## a regular Si-O bond near the interface of HfO2 on Si(001), 0.4 Å into the Si from interface 1, the upper (001) face of Si against HfO2, total charge 0, reaction: among the atoms of Si-O + HF, a step that breaks Si-O, Hf-O, O-Hf, O-H, Hf-F, Hf-O, O-Hf, Hf-O and Hf-F and forms Si-F, O-H, O-Hf, O-Hf, Hf-O, Hf-O and O-Hf
HISS results
remark: one path at one site in one model; a more direct path may be much lower; may include a change elsewhere in the stack; not checked against measurements
apparent reaction barrier measured from the isolated neutral site and gaseous HF: 2.00 eV

## O vacancy near the SiO₂/Si₀.₇₅Ge₀.₂₅(001) interface, with Si₀.₇₅Ge₀.₂₅ strained to Si, 5.7 Å into the amorphous SiO2 from interface 1, total charge 0, reaction: Si-Si + HF → Si-F + H-Si
r²SCAN results
remark: one path at one site in one model; not checked against measurements
apparent reaction barrier measured from the isolated neutral site and gaseous HF: 1.16 eV
relative energy of the final state (zero: separated neutral site and HF gas molecule): -2.60 eV